crystal	space group	system	method	remark	result
zinc-blende AsGa	-	defect pair of O incorporated on the As sublattice and a vacancy on the Ga sublattice (O(As)–V(Ga)), charge -1, spin 1/2, about Cs symmetry, nucleus: As with 4 Ga at 2.45 to 2.47 Å, 4.16 Å from the atom with the most spin, mean of 2 alike, the higher in isotropic coupling's size of 2 such	PBEsol on HSE06 geometries	rough, as it's sensitive to the k-mesh	C_Q(⁷⁵As) -6.26 MHz
α-quartz O₂Si	No. 154	defect pair of As incorporated on the Si sublattice and P incorporated on the Si sublattice (As(Si)–P(Si)), charge +1, spin 1/2, about C1 symmetry, nucleus: As with 4 O at 1.72 to 2.01 Å, part of the defect and with the most spin	DD-PBE0 on HSE06 geometries	this charge is never the stable one	C_Q(⁷⁵As) -112 MHz; spin density integrated over the atom's Voronoi cell 0.399 electrons